SnBiBaF7 (P4mm) was studied in r2SCAN meta-GGA, where its magnetic moment per atom equals 0.0 μB/atom.
Rh8Ni8Sc6Si7 (Fm-3m) was studied in r2SCAN meta-GGA, where its magnetic moment per atom equals 0.0 μB/atom.